amorphous Ga-Zn-O with Ga:Zn = 1:2, O atom (bonded to 1 Ga and 3 Zn; 3.86 Å from the defect) at interstitial H (charge +1; as a hydroxyl; nearest metals Zn at 2.3 Å, Ga at 2.4 Å, Ga at 2.8 Å, Zn at 3.0 Å and Zn at 3.1 Å)
functional: HSE06 on r2SCAN geometries
remark: such values missed their lab check; a learned potential made the glass; includes a lasting rearrangement of the glass
¹⁷O quadrupolar coupling constant C_Q: -1.94 MHz

(111) surface of germanium with every outermost atom terminated by a single hydrogen atom, etch step (*Ge)3Ge(OH) + HF(g) → (*Ge)2GeF(OH) + *GeH (HF breaking the Ge-Ge back bond), lateral cell size: 1.25 nm²
functional: HSE06-D3(BJ)//r2SCAN+rVV10
remark: r2SCAN+rVV10 missed its lab check on barriers
intrinsic activation barrier (referenced to the adsorbed reactants): 2.34 eV
reverse barrier height: 1.34 eV

melt-quenched amorphous InGaZnO4 (quench rate 3 K/ps), In atom (bonded to 5 O; 3.69 Å from the defect) at interstitial H (charge +1; as a hydroxyl; nearest metals Zn at 2.5 Å, Zn at 2.6 Å, In at 2.7 Å, Zn at 2.9 Å and Zn at 3.0 Å)
functional: r²SCAN
remark: not checked against measurements; a learned potential made the glass; without the cell's charged background, about 0.2 eV higher per unit of positive charge; with the core hole its sign may differ
initial-state chemical shift of the In 1s binding energy from its mean in the defect-free film: 0.08 eV
initial-state In 1s core-level shift (CLS) from the same atom's binding energy in the pristine structure: 0.08 eV

SOCl2/Cu(111), clean surface, coverage 1.14 per nm², reacted: split into SO (on Cu) and 2 × Cl (on Cu), 2 S-Cl bonds opened
functional: r2SCAN+rVV10
shortest bond from adsorbate Cl to surface Cu: 2.33 Å
shortest bond from adsorbate S to surface Cu: 2.23 Å
shortest bond from adsorbate O to surface Cu: 1.94 Å

HfO2:Y,Ti (P21/c monoclinic), Y on 6.25% and Ti on 3.12% of cation sites, compensating vacancies on 1.56% of O sites, stress-free, Hf29Y2TiO63 SQS supercell, one configuration
functional: HSE06 on r2SCAN+rVV10 geometries
remark: not checked against measurements
highest occupied level relative to that of the polar Pca2_1 phase, aligned at the anions: 0.03 eV
ΔE_CBM vs polar Pca21 phase (anion alignment): 0.00 eV

reaction Ir(hfac)(CO)2* → Ir(CF3C(O)CC(CF3)O)(CO)2* + H* on Ir(211), hfac: hexafluoroacetylacetonate
functional: RPBE//rev-vdW-DF2
remark: this method puts whole depositions too far uphill
reaction energy for separately adsorbed reactants and products: -0.15 eV

clean (-111)-oriented monoclinic ZrO2 surface, surface Zr atom (bonded to 6 O, and to Xe of the adsorbate; 1.2 Å below the adsorbate-free surface's top heavy atom) beside reacted XeF2 (split into Xe (on Zr) and 2 × F (on Zr)), surface coverage 0.75 nm⁻²
functional: PBEsol ΔSCF on r2SCAN+rVV10 geometries
remark: its lab check passed, but had no case like this; its calibration, in a metal, may not carry over; other products may be lower; less sure for a transition metal in a compound
Zr 3d5/2 BE (vs. E_vac of the adsorbate-free surface, one-point calibration to experiment): 186.51 eV

freestanding (100)-oriented tetragonal HfO2 (P42/nmc) thin film with a thickness of 8 cation layers, orientation given for a 3.6 × 3.6 × 5.2 Å bulk cell, top and bottom each with 3 × (O exchanged for 2 F) per 37 Å²
functional: r2SCAN+rVV10
remark: not checked against measurements; it may have no barrier to the lower form; only metastable
mean bond length of F bound to 1 cation (at the face with the lower vacuum level): 1.88 Å
mean Bader charge of F bound to 1 cation (at the face with the lower vacuum level): -0.64 e
mean cation–F bond length for 2-coordinate F on the lower-vacuum-level side: 2.14 Å
mean Bader charge on F atoms coordinated by 2 cations on the lower-vacuum-level face: -0.75 e
mean cation–O bond length for 3-coordinate O on the lower-vacuum-level side: 2.04 Å
mean Bader charge on O atoms coordinated by 3 cations on the lower-vacuum-level face: -1.29 e